First-principles data

Ba6Ni5O15 (R32), Al replacing Ni (site 3 of 3), 1 in 5; HLE17; total magnetic moment per cell: 3 μB; maximum spin magnetic moment on a single atom: 1.626 μB